First-principles data

At the r²SCAN level, Sc2BeB2C in P-6m2, No. 187 shows a modulus of rigidity of 185 GPa and a Young's modulus of elasticity of 416 GPa.
At the r²SCAN level, the (001) face of TaWCoPb in I4/mmm, No. 139 shows an E_surf of 0.1 J/m^2.
At the PBEsol level, the (11-21) face of Zr3Os3BP2 in P-62m, No. 189 shows an E_surf of 2.0 J/m^2.
At the r2SCAN+U level, Ba15Cu8CdW8O48 in P-4m2, No. 115 shows a volumetric mass density of 7.60 g/cm³ and a decomposition energy (negative if stable) of 29 meV atom⁻¹.
At the HSE06 level, Zn4In3GaAs4Te4 in P1, No. 1 shows a theoretical E_gap of 1.3 eV.
According to PBEsol, the (10-10) face of Pd8InB in P-3m1, No. 164 has an E_surf of 1.7 J/m^2.
At the r2SCAN+rVV10 level, TlTaO3 in Pm-3m, No. 221 shows a volume of 13 Å³/atom.
According to r²SCAN, the (01-12) face of Sc4Al2N3 in P-3m1, No. 164 has an E_surf of 1.2 J/m^2.
According to r²SCAN, RhBO3 in Pnma, No. 62 has a modulus of rigidity of 90 GPa and a Young's modulus of elasticity of 238 GPa.
According to r2SCAN+rVV10, Sr3Mg3Te2O12 in Ia-3d, No. 230 has a formation energy per atom of -2.5 eV per atom.
According to r2SCAN+rVV10, Li4CdZnIn4Se4S6 in P21/m, No. 11 has an incompressibility of 39 GPa.
At the PBEsol level, the (01-13) face of Co3Ir2Zn2Ga4 in P-3m1, No. 164 (spin-unpolarized) shows an electron work function of 4.9 eV.
At the r²SCAN level, MgTi3O7 in P-1, No. 2 shows a modulus of rigidity of 90 GPa and a Young's modulus of elasticity of 232 GPa.
According to PBEsol, Bi2Ti2O7 in I-42d, No. 122 has a net spin moment of 0.0 μB/atom.
According to r²SCAN, WRe2Ni9 in P63/mmc, No. 194 has a volume of 12 Å³/atom.
At the r2SCAN+rVV10 level, CsAg in Pm-3m, No. 221 shows a volumetric mass density of 4.88 g/cm³, a decomposition energy (negative if stable) of 139 meV atom⁻¹, a cohesive energy (E_coh) of 1.83 eV per atom and a density of states at the Fermi level of 0.03 per eV per atom.
According to r2SCAN+rVV10, the (20-21) face of Zr2S in P63/mmc, No. 194 has an E_surf of 2.0 J/m^2.
At the HSE06 with spin-orbit coupling where it matters, averaged at 300 K, over all directions level, CdAl2Te4 in Pc, No. 7 shows an average hole effective mass (HSE06) of 0.72 m_0.
According to r²SCAN, LaTiTaO6 in P312, No. 149 has a modulus of rigidity of 58 GPa and a Young's modulus of elasticity of 153 GPa.
At the r²SCAN level, CaYO2 in R-3m, No. 166 shows a formation energy per atom of -3.1 eV per atom.
At the r²SCAN level, the (10-11) surface of CoV3N4 in P63/mmc shows an E_surf of 2.8 J/m^2.
According to r²SCAN, LaCoAl in P4/nmm, No. 129 has a formation energy per atom of -0.2 eV per atom.
According to r²SCAN, Si2PNCl2 in P3, No. 143 has a volume of 26 Å³/atom.
According to r2SCAN+rVV10, In2SCl4 in P-1, No. 2 has an incompressibility of 21 GPa.
At the r²SCAN level, the (011) face of ScInAl2O6 in Pna21, No. 33 shows an E_surf of 1.2 J/m^2.
At the PBEsol level, Ca3TeO6 in R-3, No. 148 shows a volume of 14 Å³/atom.
At the r²SCAN level, the (001) surface of KIn6As5Te2 in P-4m2 (remark: may be polar) shows an E_surf of 0.6 J/m^2.
According to HSE06, BiB3S6 in P63/m, No. 176 has a theoretical smallest direct band-gap energy E_g,dir of 2.88 eV and a theoretical E_g^SOC of 2.05 eV.
At the r²SCAN level, Ni26Bi15S16 in Pm, No. 6 shows a volumetric mass density of 8.39 g/cm³, a decomposition energy (negative if stable) of 31 meV atom⁻¹, a cohesive energy (E_coh) of 3.83 eV per atom and a density of states at the Fermi level of 0.33 per eV per atom.
According to HSE06, SrWO4 in P4/nbm, No. 125 has a theoretical smallest direct band-gap energy E_g,dir of 5.36 eV.
According to r2SCAN+rVV10, the (201) face of Hg2Cd2TeSe3 in C2, No. 5 has an E_surf of 0.3 J/m^2.
According to r2SCAN+rVV10, the (20-1) surface of PaOBr3 in C2/m has an ionisation energy of 7.5 eV.